Simulation summary

r2SCAN ΔSCF on r2SCAN+rVV10 geometries predicts that a C atom (in C4F5; bonded to 2 C and F; C-C 1.35 to 1.43 Å, C-F 1.36 Å) of reacted hexafluorobutadiene (split into C4F5 (on N) and F (on Si)) on amorphous Si₃N₄ bearing 4.3 NH₂ groups and 4.3 NH groups per square nanometer (at a coverage of 0.86/nm²) (remark: not checked against measurements; one small patch, and a learned potential made the glass; the surface is metastable, as it has a lower form; other products may be lower) has a core-level C 1s binding-energy shift (relative to C bonded to 2 C and F in gaseous C4F6) of -3.63 eV, an initial-state part of the C 1s shift (relative to C bonded to 2 C and F in gaseous C4F6) of -2.07 eV and a final-state (screening) part of the C 1s shift (relative to C bonded to 2 C and F in gaseous C4F6) of -1.56 eV.
ωB97M-V/SMD//B3LYP-D4 with no outer waters predicts that [Cd(OH)₄]2- (solvent: water) (tetrahedral, spin multiplicity 1) (remark: a structure keeps a stray imaginary mode) has a partial charge on Cd from IAO population analysis of 1.51 e, a mean IAO charge of the hydroxo ligands of -0.88 e and an IAO charge on the most positive H of 0.359 e.
binary-encounter-Bethe (BEB) theory on Hartree-Fock orbitals with an ωB97M-V threshold gives gaseous ZrCl4(thf) (name: tetrachloro(tetrahydrofuran)zirconium) (remark: not checked against measurements; Hartree-Fock's electronic state may differ from DFT's) an electron-impact TICS at 12 eV of 0.296 Å², an electron-impact TICS at 15 eV of 2.61 Å², an electron-impact TICS at 20 eV of 8.61 Å², an electron-impact TICS at 30 eV of 17.1 Å², an electron-impact TICS at 50 eV of 24.5 Å² and an electron-impact TICS at 70 eV of 26.2 Å².
r2SCAN+rVV10 gives an S atom (bonded to H and C, and to Ga of the surface; donating an H bond to O) of intact adsorbed EtSH on a-InGaZnO₄ (6.9 OH/nm²) (at a coverage of 0.86/nm²) (remark: one small patch, and a learned potential made the glass; the surface is metastable, as it has a lower form) an internuclear distance of the sulfur-hydrogen bond of 1.36 Å, an internuclear distance of the sulfur-carbon bond of 1.83 Å, a distance from adsorbate S to the bonded surface Ga atom of 2.65 Å, a H···O distance of the donated hydrogen bond of 1.99 Å and a Δz above the uppermost heavy atom of the adsorbate-free surface of 0.1 Å.
rev-vdW-DF2//r2SCAN+rVV10 predicts that the reaction B2H6(g) → BH3* + BH3(g) (dissociative adsorption) at the two atoms of one dimer (bare Ge and bare Ge) on otherwise H-covered Si(001)-2×1, with its top two layers of Ge (A = 2.36 nm² per surface cell) (remark: r2SCAN+rVV10 missed its lab check on barriers; a lower path may exist; the products lie above the transition state; the saddle covers only part of the step) has an activation barrier relative to the adsorbed state of 0.61 eV, an apparent activation energy (TS relative to the separated reactants) of 0.29 eV and an overall energy barrier including desorption (largest rise from any state to a later one) of 1.16 eV.
LC-ωPBE-D3(BJ)/SMD//B3LYP-D4 predicts that wet-chemical scission of the organosilicate low-k model compound Si(CH₃)₃–OSiH₃ at its Si–O bond by OH⁻ plus N(CH₃)₄⁺ in aqueous medium (associative reaction path, 1 M etchant as a preformed complex, 3 added explicit waters) (remark: this method missed its lab check; the change with temperature is unreliable) has a per-bond log10 TST rate (rate in s⁻¹) for 1 M preassociated etchant at T = 80 °C of 0.1.
HSE06 on r2SCAN geometries gives an O atom (bonded to 2 In and 1 Ga at 1.82 to 2.08 Å) in In-Ga-Zn oxide (amorphous, 3:1:2 metal atomic ratio) (undefected host, quenched structure no. 2) (remark: such values missed their lab check; a learned potential made the glass) a ¹⁷O quadrupole coupling constant (C_Q) of 5.99 MHz.
r2SCAN meta-GGA predicts that substitutional Mn at the Ni site of the Σ5 (310)[001] symmetric tilt grain boundary in CsCl-type NiAl (substitutional at the most compressed Ni site, one solute per 0.78 nm²) (remark: not checked against measurements) has an energy of the segregated solute minus that of the solute on a substitutional site in bulk NiAl of 0.00 eV.
r2SCAN with spin–orbit coupling + Boltzmann transport with a constant mean free path predicts that SrNiGe₂ (Cmcm) (r2SCAN-optimized geometry with lattice parameters c < a < b) (remark: the same calculation in r2SCAN missed its lab check; so anisotropic that a polycrystal's value can lie far from the mean) has a nH(295 K) from the magnitude of the mean Hall coefficient of 6.34 ×10²² cm⁻³ and a Hall-effect mobility at 295 K per nm of carrier mean free path of 0.711 cm² V⁻¹ s⁻¹.
rev-vdW-DF2//r2SCAN+rVV10 predicts that the reaction Ru(tmm)(CO)3 → Ru(tmm)(CO)2* + CO* (Ru(tmm)(CO)3 = tricarbonyl(trimethylenemethane)ruthenium) at a full inhibitor layer of butanethiol (bound by BuSH → C4H9* + S* + ½ H2; 2.7 per nm²) on bare W(110) (1.48 nm² cell) (remark: not checked against measurements; the inhibitors move aside, over an unknown barrier) has an apparent barrier (transition state vs. separated reactants) of 0.27 eV, an activation energy from the adsorbed state of 0.78 eV, a ΔETS, inhibited minus uninhibited surface, each at its best site of 5.19 eV and a final-state energy with products adsorbed, relative to reactants at infinite separation of -0.72 eV.
optB88-vdW//rev-vdW-DF2 gives the reaction Ta(N(CH3)2)3(NH)* → Ta(N(CH3)2)2(NH)* + N(CH3)2* on N-terminated ε-TaN(10-11) (remark: the same calculation in rev-vdW-DF2 missed its lab check; no saddle was found on the path) a maximum energy along the proposed reaction path, relative to the adsorbed reactant of 0.41 eV.
r2SCAN-D4/SMD//B3LYP-D4 predicts that the aqueous cleavage of the Si-Si bond of SiH3-SiH3 (a cluster model of silicon) by HF with H3O⁺ (3 extra explicit H2O, [preassociated etchant] = 1 M, direct route, no adduct) (remark: this method missed its lab check; the change with temperature is unreliable) has a per-bond log10 TST rate (rate in s⁻¹) for 1 M preassociated etchant at T = 80 °C of -8.2.